Calculated properties

Ca-Pd-Au-Zn compound Ca8Pd5AuZn2 (space group Fmm2, No. 42), Fmm2 configuration, 50% heteroatomic pairs by mBEEF (remark: doubtful: it includes the strain energy of another functional's geometry) => E_rel (reference: Fmm2 ordering, 33% unlike pairs) 16.04 meV atom⁻¹
rubidium lithium tungsten oxide (RbLiWO4) (space group P6_3, No. 173), fixed RbLiCrO4 cell by DFT (PBEsol) => K0 45 GPa
Ta2W5 (space group R-3m) by DFT (LDA) => near-Fermi-level density of states (DOS, window half-width ≈ 0.2 eV) 0.382 states/eV per atom
thallium nickel aluminum fluoride (TlNiAlF6) (space group P312, No. 149) by optB88-vdW => largest single-site spin moment (m_max) 1.684 μ_B
InBi2 (space group P6/mmm) by DFT (PBEsol) => mean atomic volume 29.9 A^3/atom
Sn6Ge5Si (space group P3m1, No. 156) by SevenNet-l3i5 (machine-learned potential) => elastic tensor component C44 15.21 GPa, ν_VRH 0.347, theoretical Vickers hardness (Hv, empirical model) 2.417 GPa, polycrystalline P-wave velocity 3.628 km s⁻¹, isotropic aggregate VS 1.756 km s⁻¹, Debye temperature from elastic constants 190.3 K
rock-salt SnSb (space group Fm-3m) by BEEF-vdW => K0 45 GPa
Ca2TaSnO6 (space group R3) by hybrid DFT (HSE06) (remark: doubtful: it includes the strain energy of another functional's geometry) => ΔEf -2.57 eV/atom
Pd-Pt-Sn compound Pd5PtSn8 (space group P2/m, No. 10) by DFT (r2SCAN) => a 7.344 Å, b 4.307 Å, length of lattice vector c 9.697 Å, volumetric mass density 9.375 g/cm^3, mean nearest-neighbour distance 2.717 Å, β angle of the conventional unit cell 104.5 °
C14H26PdO6 (space group P-1, No. 2) by rVV10 => mean atomic volume 8.6 A^3/atom
Pt3PdFe4 (space group P4mm) by HLE17 => magnetic moment 1.67 μB per atom
C4H7I2NSe2 (space group Cc, No. 9), fixed C4H7I2NS2 cell by hybrid DFT (HSE06) => calculated minimum vertical band gap 3.202 eV, orientationally averaged effective hole mass (harmonic average) 4.085 m0
manganese zinc carbide (Mn3ZnC2) (space group P6_3/mmc, No. 194), FM ordering by DFT (r2SCAN) (remark: doubtful) => shear modulus (VRH average) 99.19 GPa, Hill Young's modulus EH 247.2 GPa, elastic tensor component C11 299.1 GPa, elastic tensor component C12 88.66 GPa, elastic tensor component C13 98.80 GPa, elastic tensor component C33 289.4 GPa
Mn-Rh-Pd compound MnRhPd6 (space group P4/mmm, No. 123) by DFT (PBEsol) (remark: doubtful) => calculated energy band gap 0.00 eV
sodium silver copper telluride (Na2AgCuTe2) (space group P-6m2, No. 187) by DFT (PBEsol) (remark: doubtful: the gap is so narrow that the bands may be inverted) => me* 0.05 m0
In-Mn-Rh compound InMn2Rh3 (space group P4/mmm, No. 123) by LAK => magnetic moment 1.50 μB per atom